RPBE//rev-vdW-DF2 predicts that AlH₃(N(CH₃)₃) adsorbed on Mo(110) precovered with 14.3 Al per nm² (cell cross-section 1.12 nm^2) (remark: the same calculation in rev-vdW-DF2 missed its lab check on clean surfaces) has an adsorption energy (negative values indicate binding) of -0.83 eV.

r2SCAN+rVV10 gives ZrCl₄ adsorbed on AlN(10-10) with one NH₂ on each top Al and one H on each top N (intact molecule, surface coverage 1.08 nm^-2) (remark: not checked against measurements) an E_ads (negative for stable adsorption) of -2.15 eV.

optB88-vdW//rev-vdW-DF2 predicts that TiCl₄ on Al-terminated Al₃Ti(110) with 5.7 preadsorbed C₂H₅ per nm² (cell cross-section 1.4 nm^2) (remark: the same calculation in rev-vdW-DF2 missed its lab check on clean surfaces) has an adsorption energy (negative values indicate binding) of -0.52 eV.

optB88-vdW//rev-vdW-DF2 predicts that AlCl3 adsorbed on Al-terminated RuAl(100) precovered with 1.9 dmbd per nm² (1.61 nm² cell, dmbd: 2,3-dimethylbutadiene) (remark: the same calculation in rev-vdW-DF2 missed its lab check on clean surfaces) has an adsorption energy (negative values indicate binding) of -2.58 eV.

rev-vdW-DF2//r2SCAN+rVV10 predicts that clean InP(110) with adsorbed CHF₃ (intact molecule, surface coverage 0.68 nm^-2) (remark: the same calculation in r2SCAN+rVV10 missed its lab check) has an E_ads (negative for stable adsorption) of -0.25 eV.

rev-vdW-DF2 gives Al(C₂H₅)I₂ adsorbed on Al/Cu-terminated θ-CuAl₂(101) (remark: this method missed its lab check; some starts fell apart, so it may be short-lived) an adsorption energy (negative values indicate binding) of -1.84 eV and a formation energy (reference phases: Al(s), CH₄(g), HI(g), H₂(g)) of -2.38 eV.

rev-vdW-DF2//r2SCAN+rVV10 predicts that dicobalt hexacarbonyl tert-butylacetylene adsorbed on Si(100)-(2×1), with one NH2 and one H on each dimer, and every NH2 on the same side of the row (coverage 0.42 per nm², intact) (remark: not checked against measurements) has an E_ads (negative for stable adsorption) of -0.65 eV.

optB88-vdW//rev-vdW-DF2 predicts that Al(iPr-amd)(CH3)2 adsorbed on Al-terminated NiAl(100) (iPr-amd: N,N'-diisopropylacetamidinate) (remark: the same calculation in rev-vdW-DF2 missed its lab check; some starts fell apart, so it may be short-lived) has an adsorption energy (negative values indicate binding) of -2.34 eV and a formation energy (reference phases: Al(s), CH₄(g), NH₃(g), H₂(g)) of 4.02 eV.

r2SCAN+rVV10//rev-vdW-DF2 predicts that Mo(PF₃)₆(ads) on the mixed Mo–Si termination of tetragonal MoSi₂(110) (remark: the same calculation in rev-vdW-DF2 missed its lab check) has an adsorption energy (negative values indicate binding) of -0.77 eV and a formation energy (reference phases: Mo(s), HF(g), PH₃(g), H₂(g)) of -13.52 eV.

RPBE//rev-vdW-DF2 predicts that CO-precovered Ru(0001) (9.8 CO per nm²) with adsorbed CH₃OH (cell cross-section 1.02 nm^2) (remark: the same calculation in rev-vdW-DF2 missed its lab check on clean surfaces) has an adsorption energy (negative values indicate binding) of 0.08 eV and a change in adsorbate binding energy from the clean surface (positive = weakened, negative = strengthened) of 0.20 eV.

RPBE//rev-vdW-DF2 gives TiCpCl3 adsorbed on Si/Ti-terminated C54-TiSi2(131) (axes a < b < c) (remark: the same calculation in rev-vdW-DF2 missed its lab check; some starts fell apart, so it may be short-lived) an adsorption energy (negative values indicate binding) of -0.94 eV and a formation energy (reference phases: Ti(s), CH₄(g), HCl(g), H₂(g)) of 1.16 eV.

ωB97M-V//r2SCAN+rVV10 predicts that adsorption of SiF₄ on bare hexagonal La₂O₃(0001) (intact molecule, surface coverage 0.83 nm^-2) (remark: not checked against measurements) has an E_ads (negative for stable adsorption) of -1.98 eV.

optB88-vdW//rev-vdW-DF2 predicts that NH₃ on O-precovered Ir(111) (9.7 O/nm²) (cell cross-section 1.03 nm^2) (remark: the same calculation in rev-vdW-DF2 missed its lab check on clean surfaces; the layer rearranges into a higher form than its reference, and a lower one may exist; the search may have missed a lower arrangement of the layer) has an adsorption energy (negative values indicate binding) of -1.17 eV and a change in adsorbate binding energy from the clean surface (positive = weakened, negative = strengthened) of 0.10 eV.

ωB97M-V//r2SCAN+rVV10 predicts that ClF₃ adsorbed on hydroxylated monoclinic HfO₂(001) with 7.6 × 10¹⁴ bridging OH per cm² (intact molecule, surface coverage 0.95 nm^-2) (remark: not checked against measurements; partly dissociated, with a bond stretched by over 18%; at best metastable, as a reacted form is lower in r2SCAN+rVV10) has an E_ads (negative for stable adsorption) of -0.92 eV.

rev-vdW-DF2 gives Si₂H₆ on Si-terminated Mo₃Si(110) with 3.7 preadsorbed PF₃ per nm² (cell cross-section 1.35 nm^2) (remark: this method missed its lab check on clean surfaces; the layer rearranges into a higher form than its reference, and a lower one may exist) an adsorption energy (negative values indicate binding) of -0.93 eV.

RPBE//rev-vdW-DF2 gives CH₃CH(CH₃)OH on Cl-precovered Rh(111) (6.0 Cl/nm²) (cell cross-section 1.01 nm^2) (remark: the same calculation in rev-vdW-DF2 missed its lab check on clean surfaces) an adsorption energy (negative values indicate binding) of 0.19 eV and a change in adsorbate binding energy from the clean surface (positive = weakened, negative = strengthened) of 0.13 eV.

HSE06-D3//r2SCAN+rVV10 predicts that MeOH adsorbed on α-cristobalite SiO2(101) with 4.9 Cl per nm² (intact molecule, surface coverage 0.61 nm^-2) (remark: not checked against measurements) has an E_ads (negative for stable adsorption) of -0.33 eV.

RPBE//rev-vdW-DF2 predicts that Co(acac)3 adsorbed on Si-terminated CoSi2(111) precovered with 2.0 acac per nm² (1.49 nm² cell, acac: acetylacetonate) (remark: the same calculation in rev-vdW-DF2 missed its lab check on clean surfaces) has an adsorption energy (negative values indicate binding) of 0.56 eV.

r2SCAN+rVV10 predicts that NH₂ adsorbed on hydroxyl-terminated MgO(111) with 13.1 bridging OH groups per nm² (intact molecule, surface coverage 1.09 nm^-2) (remark: not checked against measurements) has an E_ads (negative for stable adsorption) of -0.31 eV.

optB88-vdW//rev-vdW-DF2 predicts that SiH2Cl2 adsorbed on Ru/Si-terminated CsCl-type RuSi(110) precovered with 12.3 O per nm² (0.97 nm² cell) (remark: the same calculation in rev-vdW-DF2 missed its lab check on clean surfaces; the surface itself rearranges; it may split as it lands; the layer has a lower arrangement that the search missed; the search may have missed a lower arrangement of the layer; may include a further rebuilding of the surface) has an adsorption energy (negative values indicate binding) of -0.55 eV.

HSE06-D3//r2SCAN+rVV10 gives dicobalt hexacarbonyl tert-butylacetylene adsorbed on hydroxylated rutile SnO2(110), with 4.7 terminal OH and 4.7 bridging OH per nm² (coverage 0.78 per nm², intact) (remark: not checked against measurements; depends on the slab's thickness) an E_ads (negative for stable adsorption) of -0.98 eV.

RPBE-D3//r2SCAN+rVV10 predicts that tBuNH2 adsorbed on bare monoclinic ZrO2(-111) (intact molecule, surface coverage 0.75 nm^-2) has an E_ads (negative for stable adsorption) of -1.46 eV.

RPBE-D3//r2SCAN+rVV10 predicts that Ru(EtCp)2 adsorbed on hydroxylated bixbyite In2O3(111), with 3.4 bridging OH per nm² (intact molecule, surface coverage 0.56 nm^-2) (remark: not checked against measurements) has an E_ads (negative for stable adsorption) of -1.11 eV.

r2SCAN+rVV10 predicts that O2 adsorbed on amorphous Si3N4 with 4.3 F and 4.3 NH per nm² (coverage 0.86 per nm², intact) (remark: not checked against measurements; one small patch, and a learned potential made the glass; the surface is metastable, as it has a lower form; at best metastable, as a reacted form is lower in r2SCAN+rVV10) has an E_ads (negative for stable adsorption) of -0.20 eV.

r2SCAN+rVV10 in VASP predicts that CH₄ adsorbed on Co(0001) precovered with 1 ML H in fcc hollows (intact molecule, surface coverage 1.19 nm^-2) (remark: not checked against measurements) has an E_ads (negative for stable adsorption) of -0.15 eV.

RPBE-D3//r2SCAN+rVV10 gives CO adsorbed on chlorinated α-Al2O3(0001), with 5.1 terminal Cl and 5.1 bridging OH per nm² (coverage 0.73 per nm², intact) (remark: not checked against measurements) an E_ads (negative for stable adsorption) of -0.19 eV.

r2SCAN+rVV10 predicts that C₂H₄ adsorbed on the bare (111) facet of Al (intact molecule, surface coverage 0.91 nm^-2) (remark: this method missed its lab check) has an E_ads (negative for stable adsorption) of -0.44 eV.

r2SCAN+rVV10//rev-vdW-DF2 predicts that CH₃CHCH₂ on Si-terminated IrSi(011) (cell axes b < a < c) pre-covered with 15.3 Si/nm² (cell cross-section 1.57 nm^2) (remark: the same calculation in rev-vdW-DF2 missed its lab check on clean surfaces; the surface itself rearranges; the layer is metastable) has an adsorption energy (negative values indicate binding) of -1.98 eV and a change in adsorbate binding energy from the clean surface (positive = weakened, negative = strengthened) of -0.54 eV.

r2SCAN+rVV10 gives CO₂ on the bare Y₂O₃(111) surface, bixbyite structure (intact molecule, surface coverage 0.52 nm^-2) an E_ads (negative for stable adsorption) of -1.71 eV.

RPBE//rev-vdW-DF2 predicts that AlCl3 adsorbed on Al/Co-terminated CoAl(110) precovered with 14.3 Al per nm² (0.91 nm² cell) (remark: the same calculation in rev-vdW-DF2 missed its lab check on clean surfaces) has an adsorption energy (negative values indicate binding) of -1.62 eV.

r2SCAN+rVV10//rev-vdW-DF2 gives WCl₅ adsorbed on the silicon-terminated (112) face of tetragonal WSi₂ already covered with 7.2 hydrogen atoms per square nanometer (cell cross-section 1.24 nm^2) (remark: the same calculation in rev-vdW-DF2 missed its lab check on clean surfaces; the layer rearranges into a higher form than its reference, and a lower one may exist) an adsorption energy (negative values indicate binding) of -1.99 eV and a change in adsorbate binding energy from the clean surface (positive = weakened, negative = strengthened) of 1.20 eV.

rev-vdW-DF2 gives adsorbed I atom on the Si-terminated (10-12) surface of TaSi₂ carrying 15.7 preadsorbed Si per nm² (cell cross-section 1.53 nm^2) (remark: this method missed its lab check on clean surfaces; the surface itself rearranges; the layer rearranges into a lower form than its reference; the layer is metastable) an adsorption energy (negative values indicate binding) of -2.58 eV and a change in adsorbate binding energy from the clean surface (positive = weakened, negative = strengthened) of 0.19 eV.